SG4 gives tetragonal BaAuZn₂Sn [I4mm, No. 107] an average DOS within approximately ±0.2 eV of the Fermi level of 0.399 states/eV per atom.